Simulation summary

We ran Boltzmann equation in PET-MAD, on a structure that the potential relaxed and DFT didn't on KTaSe$_{2}$ (potassium tantalum selenide) in P6$_{3}$/mmc, hexagonal (temperature: 300) and found that its coherence fraction κ$_{C}$/κ$_{L}$ at 300 K (MLIP, BTE) is 1.20 %, its relative contribution of four-phonon processes to the scattering of heat-carrying modes at 300 K, from the Boltzmann transport equation with a machine-learned potential is 5.5 %, its phonon MFP at 50% of cumulative κ$_{L}$ at 300 K from the Boltzmann transport equation with an MLIP is 27.9 nm, its κ$_{ph}$(300 K) along a from Boltzmann transport with a machine-learned force field is 8.45 W m⁻¹ K⁻¹, its lattice thermal conductivity along the b axis at 300 K from the Boltzmann transport equation with a machine-learning potential is 8.45 W m⁻¹ K⁻¹ and its c-axis lattice thermal conductivity at 300 K from the Boltzmann transport equation with a machine-learned potential is 2.72 W m⁻¹ K⁻¹.

When Rb$_{3}$Ag$_{2}$GaS$_{4}$ (rubidium silver gallium sulfide) in P2$_{1}$/c, monoclinic (temperature: 300) is calculated with Boltzmann equation in PET-MAD, on a structure that the potential relaxed and DFT didn't, the coherence fraction κ$_{C}$/κ$_{L}$ at 300 K (MLIP, BTE) is 37.64 %, the relative contribution of four-phonon processes to the scattering of heat-carrying modes at 300 K, from the Boltzmann transport equation with a machine-learned potential is 13.6 %, the phonon MFP at 50% of cumulative κ$_{L}$ at 300 K from the Boltzmann transport equation with an MLIP is 9.6 nm, the κ$_{ph}$(300 K) along a from Boltzmann transport with a machine-learned force field is 0.38 W m⁻¹ K⁻¹, the lattice thermal conductivity along the b axis at 300 K from the Boltzmann transport equation with a machine-learning potential is 0.47 W m⁻¹ K⁻¹ and the c-axis lattice thermal conductivity at 300 K from the Boltzmann transport equation with a machine-learned potential is 0.35 W m⁻¹ K⁻¹.

When RhSbTe in P2$_{1}$3, cubic (temperature: 300) is calculated with Boltzmann equation in PET-MAD, on a structure that the potential relaxed and DFT didn't, the coherence fraction κ$_{C}$/κ$_{L}$ at 300 K (MLIP, BTE) is 1.47 %, the relative contribution of four-phonon processes to the scattering of heat-carrying modes at 300 K, from the Boltzmann transport equation with a machine-learned potential is 4.1 %, the phonon MFP at 50% of cumulative κ$_{L}$ at 300 K from the Boltzmann transport equation with an MLIP is 91.6 nm, the κ$_{ph}$(300 K) along a from Boltzmann transport with a machine-learned force field is 17.70 W m⁻¹ K⁻¹, the lattice thermal conductivity along the b axis at 300 K from the Boltzmann transport equation with a machine-learning potential is 17.70 W m⁻¹ K⁻¹ and the c-axis lattice thermal conductivity at 300 K from the Boltzmann transport equation with a machine-learned potential is 17.70 W m⁻¹ K⁻¹.

We ran Boltzmann equation in PET-MAD, on a structure that the potential relaxed and DFT didn't on Rb$_{6}$Zn$_{3}$V$_{4}$S$_{16}$ (rubidium zinc vanadium sulfide) in I$\bar{4}$3d, cubic (temperature: 300) and found that its coherence fraction κ$_{C}$/κ$_{L}$ at 300 K (MLIP, BTE) is 38.86 %, its relative contribution of four-phonon processes to the scattering of heat-carrying modes at 300 K, from the Boltzmann transport equation with a machine-learned potential is 7.0 %, its phonon MFP at 50% of cumulative κ$_{L}$ at 300 K from the Boltzmann transport equation with an MLIP is 36.8 nm, its κ$_{ph}$(300 K) along a from Boltzmann transport with a machine-learned force field is 0.55 W m⁻¹ K⁻¹, its lattice thermal conductivity along the b axis at 300 K from the Boltzmann transport equation with a machine-learning potential is 0.55 W m⁻¹ K⁻¹ and its c-axis lattice thermal conductivity at 300 K from the Boltzmann transport equation with a machine-learned potential is 0.55 W m⁻¹ K⁻¹.

When ZnB26C4 in C2/m (temperature: 300) is calculated with Boltzmann equation in PET-MAD, on a structure that the potential relaxed and DFT didn't, the coherence fraction κ$_{C}$/κ$_{L}$ at 300 K (MLIP, BTE) is 2.22 %, the relative contribution of four-phonon processes to the scattering of heat-carrying modes at 300 K, from the Boltzmann transport equation with a machine-learned potential is 2.2 %, the phonon MFP at 50% of cumulative κ$_{L}$ at 300 K from the Boltzmann transport equation with an MLIP is 74.6 nm, the κ$_{ph}$(300 K) along a from Boltzmann transport with a machine-learned force field is 40.35 W m⁻¹ K⁻¹, the lattice thermal conductivity along the b axis at 300 K from the Boltzmann transport equation with a machine-learning potential is 21.27 W m⁻¹ K⁻¹ and the c-axis lattice thermal conductivity at 300 K from the Boltzmann transport equation with a machine-learned potential is 32.79 W m⁻¹ K⁻¹.

We ran Boltzmann equation in PET-MAD, on a structure that the potential relaxed and DFT didn't on BNbO$_{4}$ in I4$_{1}$/amd, tetragonal (temperature: 300) and found that its coherence fraction κ$_{C}$/κ$_{L}$ at 300 K (MLIP, BTE) is 1.73 %, its relative contribution of four-phonon processes to the scattering of heat-carrying modes at 300 K, from the Boltzmann transport equation with a machine-learned potential is 2.9 %, its phonon MFP at 50% of cumulative κ$_{L}$ at 300 K from the Boltzmann transport equation with an MLIP is 96.2 nm, its κ$_{ph}$(300 K) along a from Boltzmann transport with a machine-learned force field is 30.53 W m⁻¹ K⁻¹, its lattice thermal conductivity along the b axis at 300 K from the Boltzmann transport equation with a machine-learning potential is 30.53 W m⁻¹ K⁻¹ and its c-axis lattice thermal conductivity at 300 K from the Boltzmann transport equation with a machine-learned potential is 44.13 W m⁻¹ K⁻¹.

We ran Boltzmann equation in PET-OMat, on a structure that the potential relaxed and DFT didn't on FeIn$_{3}$O$_{6}$ (iron indium oxide) in Ia$\bar{3}$, cubic (temperature: 300, grain: 50) and found that its coherence fraction κ$_{C}$/κ$_{L}$ at 300 K (MLIP, BTE) is 10.12 %, its relative contribution of four-phonon processes to the scattering of heat-carrying modes at 300 K, from the Boltzmann transport equation with a machine-learned potential is 3.0 %, its phonon MFP at 50% of cumulative κ$_{L}$ at 300 K from the Boltzmann transport equation with an MLIP is 79.2 nm, its κ$_{ph}$(300 K) along a from Boltzmann transport with a machine-learned force field is 7.73 W m⁻¹ K⁻¹, its lattice thermal conductivity along the b axis at 300 K from the Boltzmann transport equation with a machine-learning potential is 7.73 W m⁻¹ K⁻¹ and its c-axis lattice thermal conductivity at 300 K from the Boltzmann transport equation with a machine-learned potential is 7.73 W m⁻¹ K⁻¹.

We ran Boltzmann equation in PET-MAD, on a structure that the potential relaxed and DFT didn't on GeMgO$_{6}$Te in P4$_{2}$nm, tetragonal (temperature: 300) and found that its coherence fraction κ$_{C}$/κ$_{L}$ at 300 K (MLIP, BTE) is 1.35 %, its relative contribution of four-phonon processes to the scattering of heat-carrying modes at 300 K, from the Boltzmann transport equation with a machine-learned potential is 3.0 %, its phonon MFP at 50% of cumulative κ$_{L}$ at 300 K from the Boltzmann transport equation with an MLIP is 89.8 nm, its κ$_{ph}$(300 K) along a from Boltzmann transport with a machine-learned force field is 22.10 W m⁻¹ K⁻¹, its lattice thermal conductivity along the b axis at 300 K from the Boltzmann transport equation with a machine-learning potential is 22.10 W m⁻¹ K⁻¹ and its c-axis lattice thermal conductivity at 300 K from the Boltzmann transport equation with a machine-learned potential is 26.31 W m⁻¹ K⁻¹.

When Cu$_{2}$V$_{2}$O$_{7}$ (copper vanadium oxide) in Fdd2, orthorhombic (temperature: 300) is calculated with Boltzmann equation in PET-OMat, on a structure that the potential relaxed and DFT didn't, the coherence fraction κ$_{C}$/κ$_{L}$ at 300 K (MLIP, BTE) is 24.92 %, the relative contribution of four-phonon processes to the scattering of heat-carrying modes at 300 K, from the Boltzmann transport equation with a machine-learned potential is 21.1 %, the phonon MFP at 50% of cumulative κ$_{L}$ at 300 K from the Boltzmann transport equation with an MLIP is 18.3 nm, the κ$_{ph}$(300 K) along a from Boltzmann transport with a machine-learned force field is 1.67 W m⁻¹ K⁻¹, the lattice thermal conductivity along the b axis at 300 K from the Boltzmann transport equation with a machine-learning potential is 1.52 W m⁻¹ K⁻¹ and the c-axis lattice thermal conductivity at 300 K from the Boltzmann transport equation with a machine-learned potential is 2.49 W m⁻¹ K⁻¹.

When TiSnO4 in I41md (temperature: 300) is calculated with Boltzmann equation in PET-MAD, on a structure that the potential relaxed and DFT didn't, the coherence fraction κ$_{C}$/κ$_{L}$ at 300 K (MLIP, BTE) is 14.84 %, the relative contribution of four-phonon processes to the scattering of heat-carrying modes at 300 K, from the Boltzmann transport equation with a machine-learned potential is 19.4 %, the phonon MFP at 50% of cumulative κ$_{L}$ at 300 K from the Boltzmann transport equation with an MLIP is 9.1 nm, the κ$_{ph}$(300 K) along a from Boltzmann transport with a machine-learned force field is 4.97 W m⁻¹ K⁻¹, the lattice thermal conductivity along the b axis at 300 K from the Boltzmann transport equation with a machine-learning potential is 4.97 W m⁻¹ K⁻¹ and the c-axis lattice thermal conductivity at 300 K from the Boltzmann transport equation with a machine-learned potential is 6.13 W m⁻¹ K⁻¹.

We ran Boltzmann equation in PET-MAD, on a structure that the potential relaxed and DFT didn't on AlBO$_{5}$Ti in Pnma, orthorhombic (temperature: 300) and found that its coherence fraction κ$_{C}$/κ$_{L}$ at 300 K (MLIP, BTE) is 21.00 %, its relative contribution of four-phonon processes to the scattering of heat-carrying modes at 300 K, from the Boltzmann transport equation with a machine-learned potential is 9.0 %, its phonon MFP at 50% of cumulative κ$_{L}$ at 300 K from the Boltzmann transport equation with an MLIP is 3.8 nm, its κ$_{ph}$(300 K) along a from Boltzmann transport with a machine-learned force field is 2.32 W m⁻¹ K⁻¹, its lattice thermal conductivity along the b axis at 300 K from the Boltzmann transport equation with a machine-learning potential is 5.75 W m⁻¹ K⁻¹ and its c-axis lattice thermal conductivity at 300 K from the Boltzmann transport equation with a machine-learned potential is 1.77 W m⁻¹ K⁻¹.

We ran Boltzmann equation in PET-MAD, on a structure that the potential relaxed and DFT didn't on Ag6SiSO8 in I41/amd (temperature: 300) and found that its coherence fraction κ$_{C}$/κ$_{L}$ at 300 K (MLIP, BTE) is 28.01 %, its relative contribution of four-phonon processes to the scattering of heat-carrying modes at 300 K, from the Boltzmann transport equation with a machine-learned potential is 15.1 %, its phonon MFP at 50% of cumulative κ$_{L}$ at 300 K from the Boltzmann transport equation with an MLIP is 10.5 nm, its κ$_{ph}$(300 K) along a from Boltzmann transport with a machine-learned force field is 1.20 W m⁻¹ K⁻¹, its lattice thermal conductivity along the b axis at 300 K from the Boltzmann transport equation with a machine-learning potential is 1.20 W m⁻¹ K⁻¹ and its c-axis lattice thermal conductivity at 300 K from the Boltzmann transport equation with a machine-learned potential is 1.49 W m⁻¹ K⁻¹.

When Ga$_{2}$GeN$_{4}$Zn in I$\bar{4}$, tetragonal (temperature: 300) is calculated with Boltzmann equation in PET-MAD, on a structure that the potential relaxed and DFT didn't, the coherence fraction κ$_{C}$/κ$_{L}$ at 300 K (MLIP, BTE) is 0.20 %, the relative contribution of four-phonon processes to the scattering of heat-carrying modes at 300 K, from the Boltzmann transport equation with a machine-learned potential is 3.6 %, the phonon MFP at 50% of cumulative κ$_{L}$ at 300 K from the Boltzmann transport equation with an MLIP is 297.6 nm, the κ$_{ph}$(300 K) along a from Boltzmann transport with a machine-learned force field is 86.51 W m⁻¹ K⁻¹, the lattice thermal conductivity along the b axis at 300 K from the Boltzmann transport equation with a machine-learning potential is 86.51 W m⁻¹ K⁻¹ and the c-axis lattice thermal conductivity at 300 K from the Boltzmann transport equation with a machine-learned potential is 83.29 W m⁻¹ K⁻¹.

When BaKMgSbSr$_{3}$Te$_{4}$ in P4/nmm, tetragonal (temperature: 300) is calculated with Boltzmann equation in PET-MAD, on a structure that the potential relaxed and DFT didn't, the coherence fraction κ$_{C}$/κ$_{L}$ at 300 K (MLIP, BTE) is 4.62 %, the relative contribution of four-phonon processes to the scattering of heat-carrying modes at 300 K, from the Boltzmann transport equation with a machine-learned potential is 12.7 %, the phonon MFP at 50% of cumulative κ$_{L}$ at 300 K from the Boltzmann transport equation with an MLIP is 24.4 nm, the κ$_{ph}$(300 K) along a from Boltzmann transport with a machine-learned force field is 4.96 W m⁻¹ K⁻¹, the lattice thermal conductivity along the b axis at 300 K from the Boltzmann transport equation with a machine-learning potential is 4.96 W m⁻¹ K⁻¹ and the c-axis lattice thermal conductivity at 300 K from the Boltzmann transport equation with a machine-learned potential is 2.13 W m⁻¹ K⁻¹.

When BaHgAuAlTe4 in P31 (temperature: 300) is calculated with Boltzmann equation in PET-MAD, on a structure that the potential relaxed and DFT didn't, the coherence fraction κ$_{C}$/κ$_{L}$ at 300 K (MLIP, BTE) is 31.00 %, the relative contribution of four-phonon processes to the scattering of heat-carrying modes at 300 K, from the Boltzmann transport equation with a machine-learned potential is 17.0 %, the phonon MFP at 50% of cumulative κ$_{L}$ at 300 K from the Boltzmann transport equation with an MLIP is 15.0 nm, the κ$_{ph}$(300 K) along a from Boltzmann transport with a machine-learned force field is 0.36 W m⁻¹ K⁻¹, the lattice thermal conductivity along the b axis at 300 K from the Boltzmann transport equation with a machine-learning potential is 0.36 W m⁻¹ K⁻¹ and the c-axis lattice thermal conductivity at 300 K from the Boltzmann transport equation with a machine-learned potential is 0.24 W m⁻¹ K⁻¹.

When chalcopyrite BeP$_{2}$Sn (temperature: 300, grain: 20) is calculated with Boltzmann equation in PET-MAD, on a structure that the potential relaxed and DFT didn't, the coherence fraction κ$_{C}$/κ$_{L}$ at 300 K (MLIP, BTE) is 0.32 %, the relative contribution of four-phonon processes to the scattering of heat-carrying modes at 300 K, from the Boltzmann transport equation with a machine-learned potential is 7.4 %, the phonon MFP at 50% of cumulative κ$_{L}$ at 300 K from the Boltzmann transport equation with an MLIP is 402.9 nm, the κ$_{ph}$(300 K) along a from Boltzmann transport with a machine-learned force field is 34.04 W m⁻¹ K⁻¹, the lattice thermal conductivity along the b axis at 300 K from the Boltzmann transport equation with a machine-learning potential is 34.04 W m⁻¹ K⁻¹ and the c-axis lattice thermal conductivity at 300 K from the Boltzmann transport equation with a machine-learned potential is 30.96 W m⁻¹ K⁻¹.